Computed values

| compound | symmetry | case | method | result |
|---|---|---|---|---|
| cubic IrRe₃ | Pm3̄m | - | DFT (PBEsol) | calculated electronic band gap 0.00 eV |
| Sr2YBiO2Te3 | Cm | +1.2% biaxial strain in the (001) plane | HSE06 hybrid DFT | calculated smallest direct gap 2.646 eV; E_strain 1.492 meV/atom; mean in-plane stress (negative in compression) 0.772 GPa |